Calculated properties

Within r2SCAN+SOC, Ti3Rh (0 0 1) (Cmcm, no. 63) (4.4 Å thick film) is found to have a work function of 4.0 eV. The (010) surface of La3Zn2Sn2 (Immm) (9.0 Å film) was studied in HSE06, where its work function equals 3.2 eV. Within PBEsol, the (11-20) surface of Co2Pd2Ni3 (R3m) (3.9 Å film) is found to have a work function of 4.7 eV. CrRuIrGa (1 1 0) (F-43m, no. 216) (4.2 Å thick film) was studied in r2SCAN (remark: not the ground state; doubtful), where its work function equals 4.6 eV.